DFT results

LuThAl₆ (112̄0) [P6̄m2], 12.6 Å slab / GGA-PBEsol / surface energy γ: 1.48 J m⁻²
CoPtGeSi [Pm] / GGA-PBE / E_form: -0.45 eV per atom
Cd₂V₂O₇ [C2/m] / r²SCAN / computed E_g: 2.85 eV
SnSi₃Ge₂C₂ [Cm] / GGA-PBEsol / cell volume per atom: 16.4 Å3/atom
3C-SiC [F-43m], (110) surface, 20.0 Å film, hydrogen-capped / GGA-PBEsol / valence band maximum below the vacuum level: 5.05 eV
B2 CoAl (110), 6.0 Å slab / DFT-LDA / computed E_g: 0.00 eV [experiment: bulk CoAl (Pm-3m): band gap = 0 eV (metallic, no gap)]
InGaAlAs₃ (010) [Imm2], 4.1 Å slab / PBE0@PBE / computed E_g^dir: 2.817 eV
HgZn3S2Te2 [Cm] / GGA-PBEsol / Voigt–Reuss–Hill shear modulus: 20.85 GPa / VRH Young's modulus: 55.54 GPa / ν (Hill average): 0.332
RhPt (110) [P4/mmm], 5.8 Å slab / GGA-PBEsol / vacuum work function: 5.48 eV
Zn₅SeTe₄ (100) [Imm2], 8.5 Å slab / Stillinger-Weber (force field) / surface energy γ: 0.75 J m⁻²
WNbO₄ [Cmmm] / GGA-PBEsol / DOS within ~0.2 eV of E_F: 0.472 states/eV per atom
CdFe₃O₄ [Fmmm] / GGA-PBE (remark: not the ground state) / mean Cd–neighbor distance (4 nearest neighbors): 2.343 angstrom
CdAlGaSe4 [C2] / PET-OMat-S+D3(BJ) (machine-learned potential) / energy relative to the composition-weighted average of CdGa₂Se₄ and CdAl₂Se₄ in their I4̄ forms: -0.126 meV atom⁻¹
graphite (C) [P6₃/mmc], neutral vacancy (site 1 of 2), 36 atoms/cell / DFT-LDA (remark: doubtful: the moment doesn't fit the electron count, so bands are partly filled on this k-mesh) / net spin magnetic moment per cell: 0.755 Bohr magnetons / largest atomic spin magnetic moment: 0.174 Bohr magnetons
SnSe, (110) film, about 11 Å thick / GGA-PBE / computed E_g: 0.00 eV
SnGeO4 [Pmn21], neutral O vacancy (next to 3 Ge), 24-atom cell, from the pure elements / GGA-PBE / E_form: 4.17 eV
BiSbSeTe₂, two-dimensional (2D) nanosheet / GGA-PBE (remark: doubtful) / valence band maximum below the vacuum level: 5.28 eV
AlBr₃ [C2/m], two-dimensional (2D) nanosheet, 3-layer stack / PBE+D3(BJ) / cleavage energy E_cl: 0.21 J m⁻²
InGa₂Al₃N₆ [Pm], neutral gallium interstitial, 24 atoms/cell / DFT-LDA / computed maximum bandgap in the neighbourhood of the Fermi energy: 0.689 eV / computed energy gap between occupied and unoccupied states: 0.000 eV
NbWSe4 [C2/m], sheet, 1 layer / GGA-PBE / vacuum work function: 5.38 eV
InAlPAs (112̄0) [P3m1], 8.2 Å slab / HSE06@PBE / valence band maximum below the vacuum level: 5.74 eV
HfTiO₄ (100) [I4̄m2], 7.8 Å slab / HSE03 / computed E_g^dir: 4.554 eV
Na₂PtH₆ (110) [Fm3̄m], 10.2 Å slab / TPSS / valence band maximum below the vacuum level: 6.42 eV
Nb₂O₅ (010) [Pmmn], 6.4 Å slab / SevenNet-0+D3(BJ) (machine-learned potential) / surface energy γ: 0.82 J m⁻²
Li2TiO3 [Immm], neutral Ti vacancy, 30-atom cell, from the pure elements / PET-OMat-S (machine-learned potential) / E_form: 14.07 eV
LiCu3 [I4/mmm], (100) surface, 5.5 Å film / PBEsol+D3(BJ) (remark: doubtful: it includes the strain energy of another functional's geometry) / surface energy γ: 2.02 J m⁻²
Pt2GeSi [P21/m], (010) surface, 3.7 Å film / BLYP / vacuum work function: 4.58 eV
Sc₃RuIr₂P₃ [Amm2] / GGA-PBEsol / DOS within ~0.4 eV of E_F: 0.469 states/eV per atom
WMoS₄ [Pmma], rhenium incorporated on the molybdenum sublattice, 1 of 4 replaced / PBE+D3(BJ) / a-axis length: 12.09 angstrom / unit cell dimension b: 3.144 angstrom / c: 5.457 angstrom / avg. dopant–NN distance (6 neighbors): 2.399 angstrom / per-atom volume change ΔV/V_0: -0.413 %
KLaC2O6 [Pmn21] / GGA-PBEsol / cell volume per atom: 13.6 Å3/atom
SnSeS [Imma], (110) surface, 10.8 Å film / DFT-LDA / valence band maximum below the vacuum level: 6.00 eV
Na3Ag5Se4 [P-43m] / DFT-LDA / cell volume per atom: 20.9 Å3/atom